Calculated properties

We ran BEEF-vdW (Quantum ESPRESSO, free layers: 2, k points: 12, layers: 4) on O₂ on Pd(111) at an oxygen coverage of 1/2 ML and found that its Ea for O₂ dissociation is 1.86 eV, its energy change on dissociative chemisorption of O₂ is 0.89 eV and its initial work function before O₂ adsorbs is 6.59 eV.

We ran BEEF-vdW (VASP) on O₂ on a Re(0001)-supported Ru monolayer precovered with 1/4 ML of oxygen and found that its Ea for O₂ dissociation is 0.00 eV, its energy change on dissociative chemisorption of O₂ is -3.82 eV and its initial work function before O₂ adsorbs is 5.33 eV.

We ran BEEF-vdW (VASP, free layers: 2, k points: 12, layers: 4) on O2 on Co(0001), with oxygen at 1/2 ML and found that its Ea for O₂ dissociation is 0.53 eV, its energy change on dissociative chemisorption of O₂ is -1.60 eV and its initial work function before O₂ adsorbs is 6.58 eV.

We ran r2SCAN (our DFT code, free layers: 2, k points: 12, layers: 4) on O₂ interacting with a clean Os(0001) slab and found that its Ea for O₂ dissociation is 0.00 eV, its energy change on dissociative chemisorption of O₂ is -5.31 eV and its initial work function before O₂ adsorbs is 5.38 eV.

We ran r2SCAN (VASP, free layers: 2, k points: 12, layers: 4, spin orbit: False) on O₂ on an Ir(111)-supported Rh monolayer precovered with 1/2 ML of oxygen and found that its Ea for O₂ dissociation is 0.32 eV, its energy change on dissociative chemisorption of O₂ is -2.13 eV and its initial work function before O₂ adsorbs is 6.25 eV.

We ran r2SCAN (VASP, free layers: 2, k points: 12, layers: 4) on O₂ on a Ru(0001)-supported Pt monolayer with no preadsorbed species and found that its Ea for O₂ dissociation is 0.90 eV, its energy change on dissociative chemisorption of O₂ is -0.65 eV and its initial work function before O₂ adsorbs is 5.52 eV.

We ran the mean of r2SCAN and BEEF-vdW on O₂ on O-covered Pt(111) (θO = 3/4 ML) at a strain of +2% and found that its Ea for O₂ dissociation is 1.52 eV, its energy change on dissociative chemisorption of O₂ is 1.05 eV and its initial work function before O₂ adsorbs is 6.50 eV.

We ran BEEF-vdW (VASP, free layers: 3, layers: 6) on O₂ interacting with a clean Ti(0001) slab and found that its Ea for O₂ dissociation is 0.00 eV, its energy change on dissociative chemisorption of O₂ is -11.53 eV and its initial work function before O₂ adsorbs is 4.52 eV.